Calculated properties

Calculations on titania [No. 62] with DD-r2SCANH yield a calculated band gap of 5.86 eV. In the lab, TiO2 (tetragonal) shows a band gap of 3.1 eV.
Calculations on Hg$_{2}$SeTe [No. 65] (start: HSE06) with G0W0@HSE06 with spin-orbit coupling yield a class margin from G₀W₀ quasiparticle energies of 0.24 eV, an E$_{inv}$ (G0W0, negative for inverted bands) of -0.24 eV and a persistent inversion energy in the single-shot GW approximation of -0.24 eV.
With the RPA on the volume (on r2SCAN's orbitals), we obtain for ITe$_{2}$Tl$_{5}$ [No. 140] a RPA atomic volume of 34.62 Å³ per atom.
With DFT (r2SCAN), we obtain for Co$_{3}$Ta [No. 194] a G of 71 GPa and a Young's modulus (Y) of 194 GPa.
With DFT (r2SCAN), we obtain for Li5Fe4Co2As6 [Pmm2] a net magnetization of 0.00 Bohr magnetons per atom.
With DFT (r2SCAN), we obtain for F$_{6}$MgMn [No. 148] a formation enthalpy of -3.13 eV/atom.
Calculations on Ba$_{3}$CaH$_{7}$ [No. 63] with DFT (r2SCAN) yield a volume of 20.5 Å³ per atom.
Calculations on Bi$_{14}$Fe$_{12}$O$_{39}$ [No. 5] with r2SCAN+rVV10 yield a volume of 14.3 Å³ per atom.
Calculations on AgMn4AsTe3 [Pmm2] with r2SCAN+rVV10 yield a maximum on-site magnetic moment of 4.16 μB, a μ$_{0M}$ of 0.00 T and an energy advantage of parallel spin alignment over the best alternative arrangement of -328 meV per magnetic atom.
With r2SCAN+rVV10, we obtain for CoGeNS$_{2}$ [No. 12] a formation enthalpy of -0.33 eV/atom.
Calculations on Sc(AsF6)F2 [P21/c] with r2SCAN+rVV10 yield a net magnetization of 0.00 Bohr magnetons per atom.
With DFT (r2SCAN), we obtain for Ca$_{2}$O$_{5}$Pd$_{2}$ [No. 14] a calculated min. direct gap of 1.40 eV.
Calculations on K6Sr2Ti3Ru4TeO24 [R-3m] with DFT (r2SCAN) yield a net magnetization of 0.00 Bohr magnetons per atom.
With r2SCAN+rVV10, we obtain for Ti2VTeSe4 [P-1] a maximum on-site magnetic moment of 2.20 μB, a μ$_{0M}$ of 0.00 T and an energy advantage of parallel spin alignment over the best alternative arrangement of -20 meV per magnetic atom.
Calculations on lithium iron(III) diphosphate(11$\bar{1}$) [No. 5] with r2SCAN+U (remark: may be polar) yield a specific surface energy of 1.03 J m-2.
With r2SCAN+DMFT at 600 K with a fixed double counting, we obtain for marcasite-type ruthenium dinitride a minimum of the magnetic-ion character at the VBM and at the CBM (DMFT, 0 if gapless or if the gap is set by a wide band) of 0.00 %.